ωB97M-V//ωB97X-D3(BJ) run on fragmentation of an isolated Ga(NCO)3 molecule into Ga(NCO)2⁻ and NCO upon electron attachment (remark: not checked against measurements) finished: thermochemical threshold energy at 0 K = 0.96 eV
transition-state theory on optB88-vdW//r2SCAN+rVV10 (no better than guessing on published processes) run on bare C54-TiSi2(001) surface relative to amorphous HfO2 (OH density 6.7 nm⁻²), initial uptake of tetrakis(dimethylamido)hafnium with no inhibitor, precursor supplied at 10 Pa (remark: r2SCAN+rVV10 missed its lab check on sticking probabilities; first steps on ideal surfaces, not a film's selectivity; one patch of a glass that a learned potential made; the slab has a lower form; this approach missed its lab check on selectivity; uptake on TiSi2(001) may be too high) finished: log10 of the uptake rate on TiSi2(001) over that on HfO2 (150 °C) = 0.0, log10 of the uptake rate on TiSi2(001) over that on HfO2 (250 °C) = 0.0, log10 of the uptake rate on TiSi2(001) over that on HfO2 (350 °C) = 0.0
CCSD(T)//ωB97X-D3(BJ) run on the gas-phase dissociative ionization e⁻ + C2F5 → CF3CF + F⁺ + 2 e⁻, parent molecule: pentafluoroethyl radical (remark: not checked against measurements) finished: thermochemical threshold energy at 0 K = 22.02 eV
r2SCAN+rVV10 run on a free-standing (101) film of 8 cation layers cut from polar orthorhombic (Pca21) ZrO2, polar axis c, with 1 × (O²⁻ added on the positive face and O²⁻ taken off on the negative face) per 37 Å² cell (remark: not checked against measurements) finished: effective coordination number in cation layer 1 (counted from the polarization's positive face) = 4.4, effective coordination number in cation layer 2 (counted from the polarization's positive face) = 6.2, effective coordination number in cation layer 3 (counted from the polarization's positive face) = 7.0, effective coordination number in cation layer 4 (counted from the polarization's positive face) = 7.1, effective coordination number in cation layer 5 (counted from the polarization's positive face) = 6.6, effective coordination number in cation layer 6 (counted from the polarization's positive face) = 6.5
rev-vdW-DF2//r2SCAN+rVV10 run on AlMe2Cl adsorbed on bare anatase TiO2(101), non-dissociative adsorption, θ = 0.86 nm⁻² (remark: not checked against measurements) finished: adsorption energy (against half a free [AlMe2Cl]2 molecule) = -1.17 eV
optB88-vdW//rev-vdW-DF2 run on conversion of adsorbed CCCHO and adsorbed oxygen into adsorbed CCCO and adsorbed OH on Ru(10-15) (remark: not checked against measurements) finished: reaction energy (each species adsorbed separately) = 0.28 eV
optB88-vdW//r2SCAN+rVV10 run on clean Cu(111) surface, reaction MoOCl4 → MoOCl3* + Cl*, 0.88 nm² supercell (remark: r2SCAN+rVV10 missed its lab check on barriers) finished: activation barrier (from the adsorbed state) = 0.35 eV, transition-state energy (relative to the separated reactants) = -1.90 eV
scalar-relativistic r2SCAN run on Na–Al pair (neutral atoms, isolated), screened-to-unscreened ratio of the internuclear potential, for the lowest state found (remark: not checked against measurements) finished: screening function (0.8 Å apart) = 0.0364, screening function (0.9 Å apart) = 0.0251, screening function (1 Å apart) = 0.0177, screening function (1.1 Å apart) = 0.0129, screening function (1.2 Å apart) = 0.00976, screening function (1.3 Å apart) = 0.00758
harmonic transition-state theory on rev-vdW-DF2 run on ALD surface step HCOOH* + F* → HCOO* + HF* on Mo(110) with 10.7 nm⁻² of preadsorbed F, surface cell area 1.12 nm² (remark: this method missed its lab check on clean surfaces' barriers; the layer rearranges into a higher form than its reference, and a lower one may exist; the layer has a lower arrangement that the search missed) finished: log10 of the forward rate constant in s⁻¹ (200 °C, per site at unit coverages) = 8.1, log10 of the forward rate constant in s⁻¹ (300 °C, per site at unit coverages) = 8.8, log10 of the forward rate constant in s⁻¹ (400 °C, per site at unit coverages) = 9.4
HSE06 run on Mg-doped wurtzite BeO with Mg on 50% of cation sites, zero stress, one Be24Mg24O48 special quasirandom structure (SQS) (remark: not checked against measurements) finished: electromechanical coupling kt² = 22.6 %
r2SCAN run on tetragonal (P42/nmc) HfO2 with uncompensated O vacancies on 4.69% of the O sites, fully relaxed Hf32O61 supercell (remark: not checked against measurements; the tetragonal cell is distorted, and is tetragonal only on average; the cell is held, and may deform if free) finished: mean optical permittivity = 5.24
r2SCAN+rVV10 run on a free-standing (110) film of 8 cation layers cut from polar orthorhombic (Pca21) HfO2, polar axis c, bare (remark: not checked against measurements) finished: polar displacement in the film's middle as a share of the bulk's (along the bulk's direction) = 97 %, polar displacement of the cations relative to the anions in the film's middle (in-plane magnitude) = 0.277 Å, polar displacement of the cations relative to the anions in the film's middle (out-of-plane magnitude) = 0.000 Å